DFT results

Calculations on Sn segregated at the Σ9 (221)[1-10] symmetric tilt grain boundary in bcc Mo (areal solute density 1/0.89 nm⁻²) with RPBE (remark: only its sign in r2SCAN was checked against measurements) yield a Rice-Wang change in the work of separation per solute atom (negative if embrittling) (solute at its most stable site on either fracture surface) of -1.60 eV.
Calculations on Th at the coincidence interface of Ir(111) with β-Si3N4(0001) (one solute atom per 1.60 nm², matched at 25:3 surface cells, rotated by 30°, Si3N4 strained by 3.2% and 3.2%) with r2SCAN (remark: this method missed its lab check; an idealized interface, with no sites tried inside the Si3N4; includes a transfer of charge that parted faces wouldn't have) yield a Rice-Wang change in the work of separation per solute atom (negative if embrittling) (solute on the Si3N4 fracture surface) of 2.14 eV and a change in the work of separation per area (solute on the Si3N4 fracture surface) of 0.21 J/m².
With r2SCAN, we obtain for C at the coincidence boundary between Rh (111) and hexagonal wurtzite AlN (000-1) terminated by N (one solute atom per 0.75 nm², with AlN strained -0.1% and -0.1% to fit a 4:3 surface-cell match at 30° rotation) (remark: this method missed its lab check; an idealized interface, with no sites tried inside the AlN; includes a transfer of charge that parted faces wouldn't have) a Rice-Wang change in the work of separation per solute atom (negative if embrittling) (solute on the AlN fracture surface) of -1.50 eV and a change in the work of separation per area (solute on the AlN fracture surface) of -0.32 J/m².
With PBEsol, we obtain for fluorine at the coincidence-lattice interface of molybdenum (110) with the nitrogen-terminated (0001) face of WC-type TaN (one solute atom per 1.05 nm², with TaN strained 1.4% and -0.7% to fit a 15:14 surface-cell match at 0.4° rotation) (remark: the same calculation in r2SCAN missed its lab check; an idealized interface, with no sites tried inside the TaN; the fracture surfaces are metastable) a Rice-Wang change in the work of separation per solute atom (negative if embrittling) (solute on the TaN fracture surface) of -4.75 eV.
Calculations on Mg-doped Σ11 (113)[1-10] symmetric tilt grain boundary in fcc Ir (areal solute density 1/0.86 nm⁻²) with PBEsol (remark: only its sign in r2SCAN was checked against measurements) yield a Rice-Wang change in the work of separation per solute atom (negative if embrittling) (solute left where the cleavage finds it) of -1.01 eV.
Calculations on Si solute at the (11-21)[1-100] symmetrical tilt grain boundary in hcp Ru (areal solute density 1/0.84 nm⁻²) with PBEsol (remark: only its sign in r2SCAN was checked against measurements) yield a Rice-Wang change in the work of separation per solute atom (negative if embrittling) (solute at its most stable site on either fracture surface) of -1.23 eV.
Calculations on Si replacing Ru at the coincidence heterointerface of RuAl(110) and the Ta-terminated (0001) face of WC-prototype TaN (one solute atom per 1.51 nm², with TaN strained 1.6% and -0.5% to fit a 6:10 surface-cell match at 24.7° rotation) with RPBE (remark: the same calculation in r2SCAN missed its lab check; an idealized interface, with no sites tried inside the TaN; a lower, rearranged form isn't counted; the conductor would break within itself first) yield a Rice-Wang change in the work of separation per solute atom (negative if embrittling) (solute on the TaN fracture surface) of -0.46 eV.
With r2SCAN, we obtain for Al solute at the Σ13 (320)/[001] symmetrical tilt grain boundary of fcc Cu (areal solute density 1/0.69 nm⁻²) (remark: only its sign was checked against measurements) a Rice-Wang change in the work of separation per solute atom (negative if embrittling) (solute at its most stable site on either fracture surface) of 0.13 eV and a change in the work of separation per area (solute at its most stable site on either fracture surface) of 0.03 J/m².
With PBEsol, we obtain for interfacial Ti in the Rh(111)/Si3N4(0001) coincidence interface (beta polymorph of Si3N4) (one solute atom per 1.56 nm², with Si3N4 strained 2% and 2% to fit a 25:3 surface-cell match at 30° rotation) (remark: the same calculation in r2SCAN missed its lab check; an idealized interface, with no sites tried inside the Si3N4) a Rice-Wang change in the work of separation per solute atom (negative if embrittling) (solute on the Rh fracture surface) of 0.09 eV.
With PBEsol, we obtain for silicon at the coincidence-lattice interface of copper (111) with the tantalum-terminated (0001) face of WC-type TaN (one solute atom per 0.66 nm², with TaN strained -0.6% and -0.6% to fit a 4:3 surface-cell match at 30° rotation) (remark: the same calculation in r2SCAN missed its lab check; an idealized interface, with no sites tried inside the TaN; the conductor would break within itself first) a Rice-Wang change in the work of separation per solute atom (negative if embrittling) (solute on the Cu fracture surface) of 0.10 eV.
Calculations on the Si-for-Al substitution at the coincidence-type interphase boundary between (110)-oriented NiAl and (0001)-oriented Ru (Γ = 1/0.93 atoms/nm², 8:15 interface supercell, twisted by 30°, Ru lattice strained -0.2% and -2.2%) with r2SCAN (remark: this method missed its lab check; an idealized interface, with no sites tried inside the Ru; the conductor would break within itself first) yield a Rice-Wang change in the work of separation per solute atom (negative if embrittling) (solute on the Ru fracture surface) of 1.57 eV and a change in the work of separation per area (solute on the Ru fracture surface) of 0.27 J/m².
Calculations on Cl substituting for Co at the coincidence interface of Si-terminated CoSi2(111) with two sheets of graphene (one solute atom per 1.10 nm², matched at 3:7 surface cells, rotated by 10.9°, graphene strained by 0.1% and 0.1%) with r2SCAN+rVV10 (remark: the same calculation in r2SCAN missed its lab check; an idealized interface, with no sites tried inside the graphene) yield a Rice-Wang change in the work of separation per solute atom (negative if embrittling) (solute on the CoSi2 fracture surface) of -0.84 eV and a change in the work of separation per area (solute on the CoSi2 fracture surface) of -0.12 J/m².